tetragonal RbLiSe (P4/nmm, #129) / PBEsol / Hill-averaged shear modulus G_H: 14.34 GPa / Young's modulus E in the Hill approximation: 35.87 GPa / elastic stiffness coefficient c11: 47.63 GPa / elastic stiffness coefficient c12: 10.78 GPa / elastic stiffness coefficient c13: 15.97 GPa
AlN / r²SCAN / Hill-averaged shear modulus G_H: 133.9 GPa / Young's modulus E in the Hill approximation: 331.9 GPa / elastic stiffness coefficient c11: 412.0 GPa / elastic stiffness coefficient c12: 139.7 GPa / elastic stiffness coefficient c13: 105.8 GPa / elastic stiffness coefficient c33: 387.5 GPa [measured: shear modulus 130.8 GPa, Young's modulus 310 GPa (ceramic, 99.8% purity), C11 411 GPa (wurtzite, single crystal, Brillouin scattering), C12 140 GPa (hexagonal, single crystal, extracted by fitting measured SAW data, surface acoustic wave velocities), C13 98.9 GPa (single crystal, ultrasonic pulse-echo), C33 389 GPa (wurtzite, 298 K)]
tetragonal GaAl4As2Bi3 (I-4m2, #119) / PBEsol / Hill-averaged shear modulus G_H: 25.87 GPa / Young's modulus E in the Hill approximation: 66.42 GPa / elastic stiffness coefficient c11: 90.32 GPa / elastic stiffness coefficient c12: 25.75 GPa / elastic stiffness coefficient c13: 38.71 GPa / elastic stiffness coefficient c33: 74.11 GPa
tetragonal Co2WAl (P4/mmm, #123) / PET-OMAD-S (machine-learned potential) / Hill-averaged shear modulus G_H: 127.0 GPa / Young's modulus E in the Hill approximation: 320.9 GPa / elastic stiffness coefficient c11: 431.1 GPa / elastic stiffness coefficient c12: 116.1 GPa / elastic stiffness coefficient c13: 161.2 GPa / elastic stiffness coefficient c33: 307.6 GPa
monoclinic Mg2ZrO4 (C2/m, #12) / PET-OMAD-S (machine-learned potential) / Hill-averaged shear modulus G_H: 56.48 GPa / Young's modulus E in the Hill approximation: 148.4 GPa / isotropic Poisson ratio (VRH): 0.314 / longitudinal sound speed in the polycrystalline material: 7.442 km s⁻¹ / polycrystalline shear wave velocity: 3.877 km s⁻¹ / Debye temperature from elastic constants: 551.2 K
monoclinic CaCd2Sb2 (C2/m, #12) / PET-OMAD-S (machine-learned potential) / Hill-averaged shear modulus G_H: 18.28 GPa / Young's modulus E in the Hill approximation: 48.13 GPa / Γ-point frequency of the computational cell's topmost phonon branch: 170.4 cm^-1 / isotropic Poisson ratio (VRH): 0.317 / longitudinal sound speed in the polycrystalline material: 3.350 km s⁻¹ / polycrystalline shear wave velocity: 1.736 km s⁻¹
tetragonal TiZrAg (I4mm, #107) / PET-OMat-S (machine-learned potential) / Hill-averaged shear modulus G_H: 39.02 GPa / Young's modulus E in the Hill approximation: 103.5 GPa / elastic stiffness coefficient c11: 161.1 GPa / elastic stiffness coefficient c12: 42.00 GPa / elastic stiffness coefficient c13: 89.81 GPa / elastic stiffness coefficient c33: 130.5 GPa
trigonal ZrVI6 (P-31m, #162) / rVV10 (remark: not the ground state) / Hill-averaged shear modulus G_H: 8.88 GPa / Young's modulus E in the Hill approximation: 22.48 GPa / elastic stiffness coefficient c11: 27.65 GPa / elastic stiffness coefficient c12: 7.85 GPa / elastic stiffness coefficient c13: 6.95 GPa / elastic stiffness coefficient c33: 49.69 GPa